First-principles data

Within DFT-LDA, SnGeO4 (P-3m1) is found to have a calculated Eg (direct) of 2.316 eV.